r2SCAN meta-GGA run on amorphous InGaZnO4 of low density (4.75 g/cm³), O atom (bonded to 1 In and 2 Ga; 3.30 Å from the defect) at interstitial H (charge -1; as H on metal; nearest metals In at 1.8 Å, Ga at 2.8 Å, In at 3.1 Å, In at 3.1 Å and Zn at 3.2 Å) (remark: such values missed their lab check; a learned potential made the glass; usually not the lowest form at this charge) finished: quadrupole coupling C_Q of ¹⁷O = 5.07 MHz, field-gradient asymmetry η = 0.51